First-principles data

At the MACE-MPA-0 (machine-learned potential) level, GaCo7 (space group I4/mmm) shows a lowest optical phonon at the zone centre (negative if imaginary) of 125.6 cm⁻¹.
According to r2SCAN meta-GGA, SnSr2BaO (space group P4/mmm) has a calculated band gap of 0.00 eV.
At the DFT (PBEsol) level, Ti2CaBaO6 (space group Amm2) ((010)-plane biaxial strain: +3%) shows a mean electron effective mass of 0.84 electron masses.
According to HSE06 hybrid DFT, Ga2AgLiSe4 (space group I-4) has an elastic constant C33 of 60.42 GPa, an elastic constant C44 of 27.66 GPa, a Poisson's ratio (Hill average) of 0.311, a longitudinal speed of sound in a polycrystal of 3.847 km/s, a transverse speed of sound in a polycrystal of 2.014 km/s and an elastic Debye temperature of 231.7 K.